Calculated properties

| compound | symmetry | system | theory | remark | result |
|---|---|---|---|---|---|
| YScSi2O7 | C2 | +0.75% biaxial strain in the (001) plane | GGA-PBE | - | energy relative to the unstrained cell 0.824 meV/atom; mean in-plane stress, positive in tension 1.605 GPa |
| Na$_2$As$_2$SnS$_6$ | P$\bar{3}$, #147 | - | GGA-PBEsol | - | elastic Debye temperature 264.2 K |
| Ce2ZrSe6 | P-3m1 | - | GGA-PBEsol | - | formation energy -1.41 eV/atom |
| CuAlI$_4$ | P2/m, #10 | under 1.5 GPa | r2SCAN+rVV10 | - | calculated smallest direct gap 0.957 eV |
| MgCdZnO3 | P21 | -3% biaxial strain in the (001) plane | GGA-PBEsol | doubtful: it relaxed to a cell whose proportions differ from the given one's by over 8% | volume 12.8 Å³/atom |
| Hf$_3$MoSi$_4$ | Pm, #6 | - | MACE-MPA-0 (machine-learned potential) | - | volume 16.3 Å³/atom |
| In$_4$Se$_3$S | P3m1, #156 | - | GW (G0W0 from PBEsol) | - | calculated smallest direct gap 1.073 eV |
| Y$_2$Sc$_3$In$_2$N$_7$ | R3m, #160 | +0.5% (0001) biaxial strain | GGA-PBEsol | - | mean electron effective mass 0.44 m_e |